Simulation summary

Compound, Space group, System, Functional, Volume [Å³ per atom]
hexagonal tantalum tungsten nitride (TaWN2), No. 187, under biaxial strain of -1.2% in the (0001) plane, LDA, 10